Q: What does HSE06 give for P on Si's site with added H near the interface of HfO2/SiO2 on Si(001) (at a depth of 7.2 Å in Si, measured from interface 1 between its upper (001) face and SiO2) (remark: one site in one model; this method missed its lab check)?
A: The isotropic P-31 hyperfine coupling of the atom with the most spin at charge state +1 is 430.7 MHz.

Task: estimate the r2SCAN with half a core hole result for an O atom (neighbours Ga at 1.88 Å (which has 4 O), Zn at 2.06 Å (4 O), Zn at 2.12 Å (5 O), In at 2.25 Å (6 O)) in amorphous InGaZnO_x (In/Ga/Zn molar ratio 5/1/3) (pristine, quenched model 6, 1 eV broadening, energies calibrated against the measured ZnO peak) (remark: not checked against measurements; a learned potential made the glass).
Answer: cross section at the 1st of 3 maxima in the O K-edge NEXAFS spectrum 1.13 Mb, O K-edge absorption cross section at the 2nd of 3 peaks 1.07 Mb and O K-edge NEXAFS cross section at the 3rd of 3 maxima 1.04 Mb